Crystal; System; Theory; Remark; Relative energy with respect to the ferroelectric Pca2_1 film [meV per formula unit]
Ti-doped antipolar orthorhombic Pbca Hf0.5Zr0.5O2 with 6.25% of the cation sites occupied by Ti; in-plane cell vectors of the polar phase's (111) plane scaled by +1% biaxial strain, own orientation of lowest energy, one special quasi-random Hf15Zr15Ti2O64 cell; r²SCAN+rVV10; not checked against measurements; -5.4
Hf0.5Zr0.5O2:La (Pca2₁, 6.25% cation-site substitution, 1.56% of O sites vacant for charge balance); in-plane cell vectors of the polar phase's (111) plane scaled by +1% biaxial strain, own orientation of lowest energy, one special quasi-random Hf15Zr15La2O63 cell; DFT (PBEsol); not checked against measurements; 0.0
monoclinic (P21/c) HfO2 with Ba on 3.12% of the cation sites and compensating vacancies on 1.56% of the O sites; clamped to the polar phase's (001) plane at +3% biaxial strain, in its own lowest orientation, one quasi-random Hf31BaO63 cell; HSE06 on r²SCAN+rVV10 geometries; not checked against measurements; -100.4
antipolar orthorhombic Pbca Hf0.5Zr0.5O2 with a gadolinium cation fraction of 6.25% and a compensating oxygen-vacancy concentration of 1.56% of O sites; in-plane cell vectors of the polar phase's (111) plane scaled by -2% biaxial strain, own orientation of lowest energy, one special quasi-random Hf15Zr15Gd2O63 cell; r2SCAN meta-GGA; not checked against measurements; -8.4
ZrO2 in the tetragonal P42/nmc structure with Gd replacing 6.25% of the cations, charge-balanced by vacancies on 1.56% of the O sites; in-plane cell vectors of the polar phase's (001) plane scaled by +2% biaxial strain, own orientation of lowest energy, one special quasi-random Zr30Gd2O63 cell; r2SCAN meta-GGA; "the same calculation in r2SCAN+rVV10 missed its lab check; the tetragonal cell is distorted, and is tetragonal only on average"; -1.9
tetragonal Hf0.5Zr0.5O2 (P42/nmc); in-plane cell vectors of the polar phase's (001) plane scaled by -1% biaxial strain, own orientation of lowest energy, one special quasi-random Hf16Zr16O64 cell; HSE06 on r²SCAN+rVV10 geometries; the same calculation in r2SCAN+rVV10 missed its lab check; 53.1
HfO2:Sr (Pca2₁, 3.12% cation-site substitution, 1.56% of O sites vacant for charge balance); in-plane cell vectors of the polar phase's (111) plane scaled by +1% biaxial strain, own orientation of lowest energy, one special quasi-random Hf31SrO63 cell; DFT (PBEsol); not checked against measurements; 0.0
tetragonal (P42/nmc) ZrO2 with Ge on 6.25% of the cation sites; clamped to the polar phase's (111) plane at -2% biaxial strain, in its own lowest orientation, one quasi-random Zr30Ge2O64 cell; DFT-LDA; the same calculation in r2SCAN+rVV10 missed its lab check; -54.7
polar orthorhombic (Pca21) Hf0.5Zr0.5O2 with Y on 6.25% of the cation sites and compensating vacancies on 1.56% of the O sites; clamped to the polar phase's (111) plane at +3% biaxial strain, in its own lowest orientation, one quasi-random Hf15Zr15Y2O63 cell; HSE06 on r²SCAN+rVV10 geometries; not checked against measurements; 0.0
antipolar orthorhombic Pbca ZrO2 with a calcium cation fraction of 3.12% and a compensating oxygen-vacancy concentration of 1.56% of O sites; in-plane cell vectors of the polar phase's (111) plane scaled by -3% biaxial strain, own orientation of lowest energy, one special quasi-random Zr31CaO63 cell; r2SCAN meta-GGA; not checked against measurements; -19.1
antipolar orthorhombic (Pbca) ZrO2; clamped to the polar phase's (001) plane at +1% biaxial strain, in its own lowest orientation; DFT-LDA; not checked against measurements; -16.1
polar orthorhombic (Pca21) ZrO2 with Sr on 3.12% of the cation sites and compensating vacancies on 1.56% of the O sites; clamped to the polar phase's (111) plane at +1% biaxial strain, in its own lowest orientation, one quasi-random Zr31SrO63 cell; HSE06 on r²SCAN+rVV10 geometries; not checked against measurements; 0.0
polar orthorhombic Hf0.5Zr0.5O2 with Si substituting for 6.25% of the cations; in-plane cell vectors of the polar phase's (111) plane scaled by -2% biaxial strain, own orientation of lowest energy, one special quasi-random Hf15Zr15Si2O64 cell; r2SCAN meta-GGA; not checked against measurements; 0.0
silicon-doped HfO2, monoclinic P21/c polymorph, 6.25% cation-site doping; in-plane cell vectors of the polar phase's (001) plane scaled by -3% biaxial strain, own orientation of lowest energy, one special quasi-random Hf30Si2O64 cell; r²SCAN+rVV10; not checked against measurements; -35.8
P42/nmc tetragonal Hf0.5Zr0.5O2 containing 6.25% germanium on the metal sites; in-plane cell vectors of the polar phase's (111) plane scaled by -2% biaxial strain, own orientation of lowest energy, one special quasi-random Hf15Zr15Ge2O64 cell; r²SCAN+rVV10; "this method missed its lab check; the tetragonal cell is distorted, and is tetragonal only on average"; -27.8
HfO2 with the monoclinic P21/c structure, Ca acceptors on 3.12% of the cation sublattice, O-site vacancies (1.56%) providing charge compensation; in-plane cell vectors of the polar phase's (001) plane scaled by 0% biaxial strain, own orientation of lowest energy, one special quasi-random Hf31CaO63 cell; DFT (PBEsol); not checked against measurements; -47.4
antipolar orthorhombic Pbca ZrO2 with a scandium cation fraction of 6.25% and a compensating oxygen-vacancy concentration of 1.56% of O sites; in-plane cell vectors of the polar phase's (001) plane scaled by 0% biaxial strain, own orientation of lowest energy, one special quasi-random Zr30Sc2O63 cell; r²SCAN+rVV10; not checked against measurements; -8.9
tetragonal (P42/nmc) Hf0.5Zr0.5O2 with Ca on 3.12% of the cation sites and compensating vacancies on 1.56% of the O sites; clamped to the polar phase's (001) plane at -2% biaxial strain, in its own lowest orientation, one quasi-random Zr16Hf15CaO63 cell; r²SCAN+rVV10; this method missed its lab check; 29.0
HfO2 with the monoclinic P21/c structure, Al acceptors on 6.25% of the cation sublattice, O-site vacancies (1.56%) providing charge compensation; in-plane cell vectors of the polar phase's (001) plane scaled by +2% biaxial strain, own orientation of lowest energy, one special quasi-random Hf30Al2O63 cell; DFT (PBEsol); not checked against measurements; -86.1
m-phase HfO2 with P21/c symmetry; in-plane lattice fixed to the polar phase's (011) plane at -2% biaxial strain, most stable orientation of this phase; DFT-LDA; not checked against measurements; -36.7
Hf0.5Zr0.5O2 with the monoclinic P21/c structure, Mg acceptors on 3.12% of the cation sublattice, O-site vacancies (1.56%) providing charge compensation; in-plane cell vectors of the polar phase's (001) plane scaled by -1% biaxial strain, own orientation of lowest energy, one special quasi-random Zr16Hf15MgO63 cell; r2SCAN meta-GGA; not checked against measurements; -43.2
antipolar orthorhombic (Pbca) ZrO2 with Ba on 3.12% of the cation sites and compensating vacancies on 1.56% of the O sites; clamped to the polar phase's (001) plane at -2% biaxial strain, in its own lowest orientation, one quasi-random Zr31BaO63 cell; r2SCAN meta-GGA; not checked against measurements; -38.4
Hf0.5Zr0.5O2:Sc (Pca2₁, 6.25% cation-site substitution, 1.56% of O sites vacant for charge balance); in-plane cell vectors of the polar phase's (001) plane scaled by -3% biaxial strain, own orientation of lowest energy, one special quasi-random Hf15Zr15Sc2O63 cell; r2SCAN meta-GGA; not checked against measurements; -60.9
cerium-doped HfO2, monoclinic P21/c polymorph, 6.25% cation-site doping; in-plane cell vectors of the polar phase's (001) plane scaled by 0% biaxial strain, own orientation of lowest energy, one special quasi-random Hf30Ce2O64 cell; DFT (PBEsol); not checked against measurements; -38.9